Calculated properties

## otherwise clean silicon (001) surface with (2×1) terraces separated by rebonded SB steps, reaction GeH3* → GeH2* + H* (decomposition of an adsorbed fragment; the group's H moves to a surface Si atom that is two bonds from its site, and its Ge atom bonds to a surface Si atom that is bonded to its site) at two neighbouring rebonded atoms at a step's foot (Si-GeH3 and Si-H), A = 4.73 nm² per surface cell
RPBE//r2SCAN+rVV10 results
remark: r2SCAN+rVV10 missed its lab check on barriers; a bare dimer is flat rather than buckled in some state; a spin crossing wasn't calculated; its electronic state is in doubt; the steps were kept buckled, though a level form with spins is lower in some methods
reaction barrier: 0.58 eV
energy barrier of the reverse step: 1.04 eV

## bare InAs(110), reaction InMe3 → InMe2* + Me* (dissociative adsorption), 1.57 nm² cell
r2SCAN+rVV10 results
remark: this method missed its lab check on barriers; a lower path may exist; no saddle was found; the barrier from the intact adsorbed state is unknown
barrier height with respect to the start of the path: 0.00 eV

## bare Nb(110), reaction ZnEt2 → ZnEt* + Et* (dissociative adsorption), 1.23 nm² cell
RPBE//r2SCAN+rVV10 results
remark: r2SCAN+rVV10 missed its lab check on barriers
E_a from the adsorbed state: 0.06 eV
E_TS − E(separated reactants): -0.32 eV
energy barrier of the reverse step: 0.95 eV

## Si0.5Ge0.5(100) fully covered by OH–Si–Ge–H dimers, with the adsorbates on alternating sides of the row, etch step (*Ge)2(*GeH)Si(OH) + HF(g) + HF(g) → (*Ge)(*GeH)SiF(OH) + *GeH + HF(g) (HF breaking the Si-Ge back bond, with a second HF as the proton's relay), at the silicon atom that originally has one 1.66 Å Si-O bond and 2.39, 2.39 and 2.46 Å Si-Ge bonds, losing the 2.39 Å bond, 1.22 nm² per cell
HSE06-D3(BJ)//r2SCAN+rVV10 with a ωB97M-V cluster correction results
remark: r2SCAN+rVV10 missed its lab check on barriers; one random arrangement of the alloy
E_a (from the adsorbed state): 1.74 eV
energy of the transition state with respect to the infinitely separated reactants: 0.45 eV
energy barrier for the back reaction from the adsorbed product complex: 1.46 eV